Nb2Co2In [P4/mbm, tetragonal], (101) slab, 8.4 Å thick layer
functional: DFT-PBEsol
surface energy: 2.31 J m-2

WCo4Al [P-3m1], (10-10) surface, 12.0 Å film
functional: WC
remark: doubtful: it includes the strain energy of another functional's geometry
surface energy: 2.78 J m-2